## MoFeIr₆ (#123)
DFT (r2SCAN) results
remark: not the ground state
DOS within ~0.4 eV of EF: 0.688 states/eV per atom
spin polarization near the Fermi level: 14.76 %
highest spin magnetic moment among all atomic sites: 3.390 Bohr magnetons